1. Zr₃CN (R-3): PET-OMat-S (machine-learned potential) bulk modulus K 177 GPa
2. In₃AlGaSb₅ (Cm): PET-OMAD-S (machine-learned potential) bulk modulus K 46 GPa
3. V₄NbHf (R-3m): PET-MAD-S 1.6 (machine-learned potential) bulk modulus K 128 GPa
4. GaAlIn₆P₈ (Pm): MACE-MPA-0 (machine-learned potential) bulk modulus K 71 GPa
5. Al₃YF₁₂ (Im-3m): SevenNet-l3i5 (machine-learned potential) bulk modulus K 104 GPa
6. AlRbO₂ (Pna2₁): SevenNet-0 (machine-learned potential) bulk modulus K 58 GPa
7. AlIn₂Cu₃O₆ (C2/m): PBE bulk modulus K 134 GPa
8. ordered In₀.₄Ga₀.₆P (Imm2): PBE bulk modulus K 68 GPa
9. Pb₂AlCo₂ (P-3m1): EAM (force field) bulk modulus K 48 GPa
10. Sn₂PbZn₃As₂P₄ (I2₁2₁2₁): PET-MAD-S 1.6 (machine-learned potential) bulk modulus K 63 GPa
11. Pb₃SnF₈ (Pm-3m): PBEsol bulk modulus K 78 GPa
12. SnHf₂GeO₈ (Pm): MACE-MPA-0+D3(BJ) (machine-learned potential) bulk modulus K 140 GPa
13. Mo₆Ti (C2/m): PBEsol bulk modulus K 253 GPa
14. NiIrRuPdSi₈ (P2/m): PET-OMat-S (machine-learned potential) bulk modulus K 152 GPa
15. ordered Sn₀.₂Ge₀.₈Te (Cm): MACE-MPA-0 (machine-learned potential) bulk modulus K 29 GPa
16. La₂SSe₂ (P-6m2): PBE bulk modulus K 48 GPa
17. Pb₁₂S₁₀TeSe (C2/m): PET-MAD-S 1.6 (machine-learned potential) bulk modulus K 53 GPa
18. Al₃Rh₂Co (P-3m1): PBE bulk modulus K 190 GPa
19. SnGe7Si4 (P3m1): GFN1-xTB (tight binding) bulk modulus K 72 GPa
20. MoGeSi (I4mm): LDA bulk modulus K 204 GPa
21. AgW₄ (Fmmm): EAM (force field) bulk modulus K 239 GPa
22. BaSrRuO4 (I4mm): MACE-MPA-0 (machine-learned potential) bulk modulus K 103 GPa
23. ordered AlP₀.₂₅As₀.₇₅ (Pmm2): PBE bulk modulus K 71 GPa
24. ordered RuP₀.₅Sb₀.₅ (Pmn2₁): MACE-MPA-0 (machine-learned potential) bulk modulus K 160 GPa